r²SCAN gives Zr3Hf2TiGe2P (space group Ama2) a volume of 19 Å3/atom. r²SCAN predicts that MgZrNi4 (space group F-43m) has a ν_VRH of 0.299, an isotropic aggregate V_P of 6.037 km s⁻¹, a transverse elastic wave velocity in the polycrystal of 3.234 km s⁻¹ and an elastic-constant Debye temperature T_D of 455.9 K. MS-B86bl gives Ti5Mo3 (space group P4/mmm) (-2.25% uniaxial strain along [001], other dimensions held) a near-Fermi-level density of states (DOS, window half-width ≈ 0.2 eV) of 1.524 states/eV per atom. PBEsol gives Mo2CrPdN (space group P4/mmm) a ρ_calc of 9.619 g cm⁻³, an average nearest-neighbor distance ⟨d_NN⟩ of 2.134 Å, an a of 4.052 Å, a lattice parameter c of 3.831 Å and a mean bond length between the Pd site and its 12 nearest neighbours of 2.814 Å.